Computed values

When Nb₂SiO₅ (#2) is calculated with DFT-r2SCAN, the formation energy is -2.69 eV/atom.

We ran DFT-HSE06 on Ba₄CoFeN₄ (#8) and found that its formation energy is -0.48 eV/atom.

We ran DFT-r2SCAN on V₁₄Fe₃B₂ (#65) and found that its formation energy is -0.22 eV/atom.

When Rb₁₂AlGe₄NbS₁₈ (#8) is calculated with r2SCAN+rVV10, the formation energy is -1.21 eV/atom.

When MgB2O4 (P21/c) is calculated with DFT-r2SCAN, the formation energy is -2.72 eV/atom.

We ran r2SCAN+rVV10 on SnGe₂O₅ (#2) and found that its formation energy is -1.68 eV/atom.

We ran DFT-r2SCAN on Mn₆Cu₂Ga (#139) and found that its formation energy is -0.14 eV/atom.

When CoNi2Ge2 (Pbcm) is calculated with DFT-r2SCAN, the formation energy is -0.15 eV/atom.

We ran DFT-r2SCAN on Ni₂Pd₃Cu₂Ag (#115) and found that its formation energy is 0.03 eV/atom.

We ran DFT-r2SCAN on MgTi₂Au (#47) and found that its formation energy is -0.34 eV/atom.

When ZrVO₃ (#148) is calculated with r2SCAN+U, the formation energy is -3.09 eV/atom.

When Sc₄Se₅ (#2) is calculated with r2SCAN+rVV10, the formation energy is -1.97 eV/atom.